Q: What does DFT (r2SCAN) give for a Ni-on-N substitution in CN [Pnnm, No. 58] (1 in 24)?
A: The net spin magnetic moment per cell is 1 μ_B and the highest spin magnetic moment among all atomic sites is 0.279 μ_B.

Q: What does DFT (r2SCAN) give for a neutral vacant Br site (site 1 of 4) in Br5P [Pbcm, No. 57] (48-atom cell)?
A: The net spin magnetic moment per cell is 1.002 μ_B and the highest spin magnetic moment among all atomic sites is 0.179 μ_B.

Task: estimate the DFT (r2SCAN) result for a neutral H interstitial in BiHf2NaO6 [R3, No. 146] (40-atom cell).
Answer: net spin magnetic moment per cell 1 μ_B and highest spin magnetic moment among all atomic sites 0.216 μ_B

Q: What does AM05 give for Hg substituting for B in K2LiBO3 [C2] (1 in 4)?
A: The net spin magnetic moment per cell is 1 μ_B and the highest spin magnetic moment among all atomic sites is 0.513 μ_B.

Q: What does HISS give for a N-on-O substitution (site 2 of 3) in La2LiMoO6 [P2_1/c, No. 14] (1 in 24)?
A: The net spin magnetic moment per cell is 3 μ_B and the highest spin magnetic moment among all atomic sites is 0.591 μ_B.

Q: What does DFT (r2SCAN) give for a Nb-on-Os substitution in F6OsZn [R-3, No. 148] (1 in 4)?
A: The net spin magnetic moment per cell is 5 μ_B.

Task: estimate the DFT (r2SCAN) result for a Bi-on-Te substitution in Hg4S2SeTe [I-42m, No. 121] (1 in 4) (remark: doubtful).
Answer: net spin magnetic moment per cell 0.264 μ_B and highest spin magnetic moment among all atomic sites 0.070 μ_B

Task: estimate the DFT-PBEsol result for neutral Rh on the Cu site in CuF6Rh [P-31c, No. 163] (48-atom cell).
Answer: net spin magnetic moment per cell 10 μ_B and highest spin magnetic moment among all atomic sites 0.773 μ_B

Q: What does rVV10 give for a Ge-on-Mo substitution in orthorhombic MoO3 (25% Ge)?
A: The net spin magnetic moment per cell is 2 μ_B and the highest spin magnetic moment among all atomic sites is 0.926 μ_B.

Task: estimate the DFT (r2SCAN) result for a Cl-on-O substitution (next to 2 Mg, 2 V and 2 Zn) in Mg6O8VZn [P4/mmm, No. 123] (6.25% Cl) (remark: doubtful: the moment doesn't fit the electron count, so bands are partly filled on this k-mesh).
Answer: net spin magnetic moment per cell 6.227 μ_B and highest spin magnetic moment among all atomic sites 2.324 μ_B

Task: estimate the DFT-PBEsol result for an As-on-S substitution in Mg4STe3 [Pmm2, No. 25] (1 in 4).
Answer: net spin magnetic moment per cell 1 μ_B and highest spin magnetic moment among all atomic sites 0.386 μ_B

Task: estimate the DFT-PBEsol result for a Sb-on-Si substitution in Ba2S4Si [Ama2, No. 40] (1 in 4).
Answer: net spin magnetic moment per cell 1 μ_B and highest spin magnetic moment among all atomic sites 0.213 μ_B

Task: estimate the DFT (LDA) result for a neutral vacant Co site in Ca3CoMnO6 [R-3c, No. 167] (44-atom cell) (remark: doubtful: the moment doesn't fit the electron count, so bands are partly filled on this k-mesh).
Answer: net spin magnetic moment per cell 22.56 μ_B and highest spin magnetic moment among all atomic sites 2.701 μ_B

Task: estimate the r2SCAN+rVV10 result for Nb substituting for Ge in LiNbO3-type ZnGeO3 [R3c] (1 in 8).
Answer: net spin magnetic moment per cell 0.926 μ_B and highest spin magnetic moment among all atomic sites 0.481 μ_B

Q: What does optB86b-vdW give for a Cd-on-Ta substitution in M-type LuO4Ta [C2/c, No. 15] (25% Cd)?
A: The net spin magnetic moment per cell is 3 μ_B and the highest spin magnetic moment among all atomic sites is 0.555 μ_B.

Task: estimate the optB88-vdW result for a neutral P vacancy (4-fold site) in Na3Ca3InP4 [P63mc] (44-atom cell) (remark: doubtful: the moment doesn't fit the electron count, so bands are partly filled on this k-mesh).
Answer: net spin magnetic moment per cell 0.666 μ_B and highest spin magnetic moment among all atomic sites 0.069 μ_B

Q: What does DFT-PBEsol give for a neutral vacant N site (site 4 of 8) in Al6InN8Sc [P3m1, No. 156] (48-atom cell) (remark: doubtful)?
A: The net spin magnetic moment per cell is 0.125 μ_B and the highest spin magnetic moment among all atomic sites is 0.006 μ_B.

Q: What does DFT (LDA) give for an Ag-on-Ga substitution (site 1 of 3) in Ga7Te10 [R32, No. 155] (1 in 14)?
A: The net spin magnetic moment per cell is 0.000 μ_B and the highest spin magnetic moment among all atomic sites is 0.000 μ_B.

Q: What does r2SCAN+D3(BJ)-ATM give for neutral Zr on the Ba site in Ba2O6TiZr [Fm-3m, No. 225] (30-atom cell) (remark: doubtful: the moment doesn't fit the electron count, so bands are partly filled on this k-mesh)?
A: The net spin magnetic moment per cell is 1.875 μ_B and the highest spin magnetic moment among all atomic sites is 0.608 μ_B.

Q: What does hybrid DFT (HSE06) give for a N-on-O substitution in O2U [Fm-3m, No. 225] (1 in 16)?
A: The net spin magnetic moment per cell is 15 μ_B and the highest spin magnetic moment among all atomic sites is 1.643 μ_B.

Q: What does DFT (r2SCAN) give for a neutral vacant F site (site 1 of 6) in a sheet of CaF12Sb2 (30-atom cell)?
A: The net spin magnetic moment per cell is 1 μ_B and the highest spin magnetic moment among all atomic sites is 0.297 μ_B.

Q: What does AM05+U give for a Bi-on-Sb substitution in PbSb2O6-type MnO6Sb2 (25% Bi)?
A: The net spin magnetic moment per cell is 10 μ_B and the highest spin magnetic moment among all atomic sites is 4.641 μ_B.

Task: estimate the HSE12s result for a Pt-on-Cr substitution (12-fold site) in CrLaOSe2 [C2/m, No. 12] (1 in 6).
Answer: net spin magnetic moment per cell 14.63 μ_B and highest spin magnetic moment among all atomic sites 3.179 μ_B

Task: estimate the DFT (r2SCAN) result for Cd substituting for Sn in ilmenite-type ZnSnO3 [R-3] (12.5% Cd).
Answer: net spin magnetic moment per cell 2 μ_B and highest spin magnetic moment among all atomic sites 0.247 μ_B

Task: estimate the DFT (LDA) result for a neutral Al vacancy (site 2 of 3) in In2Al3P5 [Cm] (30-atom cell) (remark: doubtful: the moment doesn't fit the electron count, so bands are partly filled on this k-mesh).
Answer: net spin magnetic moment per cell 1.374 μ_B and highest spin magnetic moment among all atomic sites 0.166 μ_B

Q: What does r2SCAN+rVV10 give for a N-on-O substitution (next to 1 Cr) in CrIn2O8Te [Cmmm, No. 65] (1 in 16)?
A: The net spin magnetic moment per cell is 3 μ_B and the highest spin magnetic moment among all atomic sites is 1.822 μ_B.

Task: estimate the DFT (LDA) result for neutral Ga on the As site in AlAsGaP [Pmm2, No. 25] (32-atom cell) (remark: doubtful).
Answer: net spin magnetic moment per cell 0.077 μ_B

Task: estimate the r2SCAN+rVV10 result for an Al-on-Co substitution (next to 6 Co, 3 Cu and 3 Ni) in Co4CuNi [R3, No. 146] (1 in 16) (remark: doubtful).
Answer: net spin magnetic moment per cell 29.36 μ_B

Q: What does DFT (r2SCAN) give for a Mo-on-Mn substitution (site 1 of 2) in MgMn5O8 [I-4m2, No. 119] (1 in 10) (remark: not the ground state)?
A: The net spin magnetic moment per cell is 41 μ_B and the highest spin magnetic moment among all atomic sites is 4.472 μ_B.

Q: What does r2SCAN+D3(BJ) give for a N-on-O substitution (next to 1 Ti) in K2O5Ti2 [C2/m, No. 12] (1 in 20)?
A: The net spin magnetic moment per cell is 1 μ_B and the highest spin magnetic moment among all atomic sites is 0.639 μ_B.

Task: estimate the DFT-PBEsol result for a Bi-on-Se substitution (3-fold site) in γ-GeSe4Sr2 (1 in 16).
Answer: net spin magnetic moment per cell 1 μ_B and highest spin magnetic moment among all atomic sites 0.272 μ_B

Task: estimate the AM05 result for an As-on-Se substitution (site 2 of 3) in Cd3SSe3Zn [P3m1, No. 156] (1 in 12) (remark: doubtful: the moment doesn't fit the electron count, so bands are partly filled on this k-mesh).
Answer: net spin magnetic moment per cell 0.556 μ_B and highest spin magnetic moment among all atomic sites 0.129 μ_B